r2SCAN+rVV10 predicts that the reaction N-H* + Ru(EtCp)2 → N-Ru(EtCp)* + EtCpH (Ru(EtCp)2 = bis(ethylcyclopentadienyl)ruthenium) at a full inhibitor layer of butanoic acid (bound by nPrCOOH + NH2* → C4H7O2* + NH3; 4.3 per nm²) on a-Si3N4 surface bearing 4.3 NH2 groups and 4.3 NH groups per nm² (lateral cell area: 1.16 nm²) (remark: not checked against measurements; from a constrained structure, not a true saddle; its edge-sharing tetrahedra may be unusually reactive; one patch of a glass that a learned potential made; the slab has a lower form) has an E_TS relative to the separated reactants of 5.43 eV, an E_TS − E_IS, with the adsorbed state as initial state (IS) of 6.27 eV and a ΔE_TS, inhibited minus uninhibited surface, each at its best site of 3.82 eV. ωB97M-V//PBE0-D3(BJ) predicts that the gas-phase reaction Cu(NEtMe) → Cu(NHMe) + C2H4 (remark: not checked against measurements; the program warned about an electronic state) has a Δ‡H at 298 K (one step) of 232.7 kJ mol⁻¹, a Gibbs free energy of activation at 298 K and 1 bar (one step) of 234 kJ mol⁻¹, a Gibbs free energy of activation at 500 K and 1 bar (one step) of 235 kJ mol⁻¹ and a Gibbs free energy of activation at 700 K and 1 bar (one step) of 236 kJ mol⁻¹. ωB97M-V//PBE0-D3(BJ) gives the gas-phase reaction Sb(NiPr2)3 → SbH(NiPr2)2 + iPrN=CMe2 (remark: not checked against measurements) a ΔrH(298 K) of 65.0 kJ mol⁻¹, a reaction Gibbs free energy at 298 K and 1 bar of -4 kJ mol⁻¹, a reaction Gibbs free energy at 500 K and 1 bar of -51 kJ mol⁻¹ and a reaction Gibbs free energy at 700 K and 1 bar of -97 kJ mol⁻¹. PBEsol ΔSCF on r2SCAN+rVV10 geometries gives a C atom (bonded to 3 H and C; one of 6 alike) of gaseous tris(acetylacetonato)iridium (Ir(acac)3) (isolated molecule) (remark: its lab check passed, but lacked some of these elements) a C 1s binding energy (referenced to the vacuum level, calibrated to one measured line) of 290.35 eV and a C 1s binding energy shift relative to C bonded to 4 H in gas-phase CH4 of -0.49 eV. DFT-r2SCAN gives chlorine incorporated on the aluminum sublattice in monoclinic AuAl (P2_1/m, monoclinic) (Al 2e site, nearest neighbor Au at 2.59 Å, β = 92°) (remark: not checked against measurements; may depend on the cell's size) an E_f − E_f,min for Cl sites, Au-rich limit bounded by zero native defect formation energy of 0.30 eV, an E_f − E_f,min for Cl sites, Al-rich limit bounded by zero native defect formation energy of 2.23 eV and an E_f − E_f,min for Cl sites at mid-range chemical potentials of 1.26 eV. ωB97X-D3(BJ) gives gaseous La(NH2) (name: amidolanthanum) a La-N internuclear distance of 2.213 Å. vdW-DF2 gives MeCHO adsorbed on bare TiN(100) (adsorbed as the whole molecule, 0.86 per square nanometre) a shortest O_ads–Ti_surf bond distance of 1.85 Å. DFT-HSE06 predicts that hexagonal Sc5Ge3 (P6_3/mcm, hexagonal) (relaxed using the r2SCAN functional) has a ⟨v_F⟩ of 2.61 ×10⁵ m/s. r2SCAN+rVV10 with HSE06 band edges predicts that Pt on B's site in h-BN (P63/mmc) has a q_max (stable charge states) of 1 e and a lowest value of q among the stable charge states of -3 e. ωB97X-D3(BJ) predicts that gaseous Ge(OH)4⁻ (doublet, anion of: tetrahydroxygermane) has a shortest center-to-ligand Ge-O distance of 1.837 Å, a longest Ge–O distance from the central atom to a ligand of 1.919 Å, a narrowest O–Ge–O angle of 91 degrees and a θ_max(O–Ge–O) of 175 degrees. ωB97M-V with measured sublimation enthalpies and rev-vdW-DF2's formation energy of the solid predicts that the reaction Ni(dmap)2(g) + 2 SiH4(g) → NiSi2(s) + CH3N(CH3)CH2C(CH3)O(g) + CH3CHCH2(g) + CH3NCH2(g) + 4 H2(g) + H2O(g) (dmap: 1-dimethylamino-2-propoxide) (remark: this method missed its lab check) has an enthalpy change of the reaction at 298 K of -0.24 eV. r2SCAN on r2SCAN+rVV10 geometries predicts that a surface W atom (bonded to 10 W, and to C of the adsorbate; 0.1 Å above the adsorbate-free surface's top heavy atom; one of 3 alike) beside reacted AlMe2(OiPr) (split into C4H10AlO (on W) and CH3 (on W)) on clean (110) surface of tungsten (at a coverage of 0.88/nm²) (remark: other products may be lower) has a ground-state Bader charge of W of 0.11 e, a W Bader charge (core-hole state, incl. hole charge) of -0.46 e and a max–min spread in initial-state W 4f7/2 chemical shifts among like atoms of 0.17 eV. RPBE predicts that a chlorine interstitial in cubic CoSi (P2_13, cubic) (remark: not checked against measurements; a host atom left its site as it relaxed; may not be converged with the cell's size) has an E_f − E_f,min for Cl sites, Co-rich limit bounded by zero native defect formation energy of 5.09 eV, an E_f − E_f,min for Cl sites, Si-rich limit bounded by zero native defect formation energy of 3.39 eV and an E_f − E_f,min for Cl sites at mid-range chemical potentials of 4.23 eV. DFT-r2SCAN gives a defect pair of a copper interstitial and carbon incorporated on the silicon sublattice in α-quartz SiO2 (charge +1, C2 symmetry, local vibrational mode: the 4th highest of 4, in a phonon gap) (remark: its lab check passed, but had no case like this; the structure may be metastable in r2SCAN) a harmonic frequency of 921 cm⁻¹ and a vibrational frequency in the harmonic approximation with the defect's C labelled as ¹³C rather than ¹²C of 904 cm⁻¹. B2GP-PLYP-D3(BJ)//ωB97X-D3(BJ) gives the gas-phase dissociative electron attachment e⁻ + MoCp2Br → MoCpBr + Cp⁻ (remark: not checked against measurements) a thermochemical onset at 0 K of 2.10 eV. r2SCAN + a Boltzmann size-effect model predicts that tetragonal MoSi2 (single-crystalline, (111) top surface, in-plane current with I ⟂ [1-10], specularity parameter p = 0 at all surfaces) (remark: not checked against measurements; its bulk resistivity comes from a calculation that missed its lab check) has a ρ_film (5 nm, 295 K) of 53.4 uOhm cm, a ρ_film (10 nm, 295 K) of 34.6 uOhm cm and a ρ_film (20 nm, 295 K) of 24.0 uOhm cm. rev-vdW-DF2 gives adsorbed pyridine on the bare Pd(111) surface (adsorbed as the whole molecule, 0.95 per square nanometre) (remark: the same calculation in r2SCAN+rVV10 missed its lab check) an electronic adsorption energy ΔE_ads, exothermic negative of -1.87 eV. B2GP-PLYP-D3(BJ)//ωB97X-D3(BJ) predicts that gaseous Ru(allyl)I(CO)3 (name: (allyl)tricarbonyliodoruthenium) (remark: not checked against measurements) has a first vertical ionization energy of 8.25 eV, an AIE of 7.96 eV and an AEA (anion rearranges) of 1.28 eV. DFT-r2SCAN gives one added water molecule (whole or as two hydroxyls) in amorphous In-Ga oxide (In:Ga = 3:1) (Fermi level at the conduction band minimum, against water vapour) (remark: a learned potential made the glass; not checked against measurements, and a related check on crystals missed; without dispersion) a standard deviation over sites beside voids of the formation energy (charge 0, as two hydroxyls) of 0.39 eV and a standard deviation over sites beside voids of the formation energy (charge 0, as a whole molecule) of 0.27 eV. PBEsol on r2SCAN geometries predicts that Pt impurity in tetragonal WSi2 (I4/mmm, tetragonal) (chemical potentials bounded by the elemental phases or spontaneous vacancy formation, competing compounds not considered) (remark: not checked against measurements; may not be converged with the cell's size; this route is in doubt) has an activation energy for interstitial diffusion at equilibrium under W-rich conditions, referenced to the most stable site of 6.52 eV and an activation energy for interstitial diffusion at equilibrium under Si-rich conditions, referenced to the most stable site of 7.24 eV. optB88-vdW//rev-vdW-DF2 predicts that the elementary step CCO* + * → CO* + C* on Ir(211) (remark: the same calculation in rev-vdW-DF2 missed its lab check) has a reaction barrier measured from the adsorbed reactant of 0.31 eV. B2GP-PLYP-D3(BJ)//ωB97X-D3(BJ) predicts that the dissociative (e,2e) reaction of gas-phase IrH(CO)3 leading to neutral Ir(CO)3 and the H⁺ ion (remark: not checked against measurements) has a thermochemical onset at 0 K of 16.88 eV. r2SCAN ΔSCF on r2SCAN+rVV10 geometries predicts that a C atom (bonded to 3 F and C; C-F 1.32 to 1.41 Å, C-C 1.52 Å) of intact adsorbed hexafluoroacetylacetone (enol) on bare C54-TiSi2(001) (coverage 0.64 per nm²) (remark: not checked against measurements; the thin slab distorts; the surface is metastable, as it has a lower form) has a core-level C 1s binding-energy shift (relative to C bonded to 3 F and C in gaseous Hhfac, 1.34, 1.34, 1.34 and 1.52 Å from its heavy neighbours, after adding the adsorbate-free surface's work function) of -3.04 eV, an initial-state part of the C 1s shift (relative to C bonded to 3 F and C in gaseous Hhfac, 1.34, 1.34, 1.34 and 1.52 Å from its heavy neighbours, after adding the adsorbate-free surface's work function) of -0.27 eV and a final-state (screening) part of the C 1s shift (relative to C bonded to 3 F and C in gaseous Hhfac, 1.34, 1.34, 1.34 and 1.52 Å from its heavy neighbours, after adding the adsorbate-free surface's work function) of -2.77 eV. optB88-vdW//r2SCAN+rVV10 gives the reaction [C4H10N]* + Hf(NMe2)4 → NMe2* + [C4H10N]Hf(NMe2)3 (Hf(NMe2)4 = tetrakis(dimethylamido)hafnium) at a full inhibitor layer of butylamine (bound by BuNH2 + OH* → C4H10N* + H2O; 4.2 per nm²), less one molecule per cell, on OH-terminated amorphous HfO2 (6.7 OH nm⁻²) (lateral cell area: 1.19 nm²) (remark: not checked against measurements; one patch of a glass that a learned potential made) an energy of the separated products relative to the separated reactants of 0.44 eV.